First-principles data

[r2SCAN ΔSCF on r2SCAN+rVV10 geometries] clean β-Si3N4(0001) slab, surface N atom (bonded to 3 Si; 0.4 Å below the adsorbate-free surface's top heavy atom; N-Si 1.68 to 1.78 Å) beside reacted SF6 (split into F2S (on N) and 4 × F (on Si)), at a coverage of 0.67/nm² (remark: its lab check passed, but had no case like this; the surface is metastable, as it has a lower form; other products may be lower): N 1s core ionization energy (relative to the vacuum level of the surface with no adsorbate, calibrated using one experimental peak) = 403.15 eV, nitrogen 1s core-electron binding energy shift (ΔCEBE) from the same level in the substrate = 0.51 eV, initial-state component of the N 1s binding energy shift with respect to the substrate line = 0.53 eV, final-state component of the N 1s CLS (referenced to the substrate line) = -0.02 eV
[PBEsol ΔSCF on r2SCAN+rVV10 geometries] α-cristobalite SiO2(101) with 4.9 single silanols per nm², N atom (in C10H26MoN3O; bonded to H, C and Mo) of the adsorbed product of the step O-Mo(NtBu)2(NMe2)* + H2O → O-Mo(NtBu)(NHtBu)(NMe2)(OH)* (earlier: Mo(NtBu)2(NMe2)2 binds at O-H and loses NMe2 as HNMe2), coverage 0.61 per nm² (remark: its lab check passed, but had no case like this; the product may have lower forms): N 1s core ionization energy (relative to the vacuum level of the surface with no adsorbate, calibrated using one experimental peak) = 403.83 eV
[PBEsol ΔSCF on r2SCAN geometries] amorphous ZrO2 between TiN(001) electrodes with 5.2 more O per nm², N atom (bonded to 5 Ti at 2.06 to 2.15 Å; 3.1 Å from the defect's centre; in the electrode's outer plane) at N on O's site (2.0 Å into the amorphous ZrO2 from the electrode's outer plane) in a stack (remark: atoms' shifts narrowly missed their lab check; one small model of the interface): N 1s XPS peak position in binding energy (E_F = 0, calibrated to one measured peak) = 396.60 eV, shift in the nitrogen 1s binding energy from its average in the interior of the electrode in the structure without the defect = -0.89 eV, N 1s binding energy shift due to initial-state effects, relative to the line averaged over the electrode interior before the defect is introduced = -0.83 eV, final-state contribution to the N 1s core-level shift relative to the mean line inside the electrode without the defect = -0.06 eV
[HSE06 ΔSCF on r2SCAN+rVV10 geometries] Ge(100)-(2×1):H with H–Ge–Ge–H dimers, N atom (in C6H18N3Zr; bonded to 2 C and Zr; one of 3 alike) of the adsorbed product of the step Ge-H* + Zr(NMe2)4 → Ge-Zr(NMe2)3* + HNMe2, at a coverage of 0.78/nm² (remark: its lab check passed, but had no case like this; the product may have lower forms): N 1s core ionization energy (relative to the vacuum level of the surface with no adsorbate, calibrated using one experimental peak) = 402.93 eV